First-principles data

## N on O's site in amorphous InGaZnO4 (cooled at 270 K/ps), at an O site originally bonded to Ga at 1.84 Å, Zn at 1.98 Å, Zn at 2.15 Å, In at 2.20 Å, Fermi level at the conduction band minimum, against ½N2 and ½O2
HISS results
remark: a learned potential made the glass; not checked against measurements, and a related check on crystals missed; a single hole may be bound too weakly; one site in one model
E_form, charge state 0: 4.87 eV

## SiI3 adsorbed on Ni/Si-terminated NiSi(111)
optB88-vdW//rev-vdW-DF2 results
remark: the same calculation in rev-vdW-DF2 missed its lab check
E_form (ref. HI(g), SiH4(g), H2(g)): -3.80 eV

## Si atom adsorbed on the Rh(111) surface
RPBE//rev-vdW-DF2 results
remark: the same calculation in rev-vdW-DF2 missed its lab check
ΔE_form (ref. SiH4(g) and H2(g)): -1.06 eV

## oxygen vacancy in 1:1:2 amorphous In-Ga-Zn oxide (In:Ga:Zn cation ratio), averaged over 3 sites, each O site surrounded by 1 Ga + 2 Zn, Fermi level at the conduction band minimum, referenced to ½O2
HSE06 results
remark: a learned potential made the glass; not checked against measurements
E_form, charge state +2: 3.66 eV

## SiH2Br adsorbed on Si-terminated tetragonal WSi2(112)
RPBE//rev-vdW-DF2 results
remark: the same calculation in rev-vdW-DF2 missed its lab check
E_form (ref. SiH4(g), HBr(g), H2(g)): -1.21 eV

## MoO2(NH3)Br(ads) on β-Mo2N(001) (Mo/N-term.)
RPBE//rev-vdW-DF2 results
remark: the same calculation in rev-vdW-DF2 missed its lab check
formation energy referenced to solid Mo and gas-phase HBr, NH3, H2O and H2: -3.35 eV

## Cl_i defect in amorphous In-Zn oxide, cation ratio In:Zn = 5:1, vs. ½Cl2, Fermi level set to the CB edge, relaxed site structure for q = -1: twofold-coordinated chloride, r(Cl–In) = 2.64 Å and 2.92 Å
HSE06 results
remark: a learned potential made the glass; not checked against measurements; one site in one model
E_form, charge state -1: 0.22 eV

## Ta(CH3C(CH2)(CH3)N) adsorbed on Si-terminated TaSi2(10-12)
r2SCAN+rVV10//rev-vdW-DF2 results
remark: the same calculation in rev-vdW-DF2 missed its lab check
formation energy taking Ta(s), CH4(g), NH3(g) and H2(g) as the reference states: 2.27 eV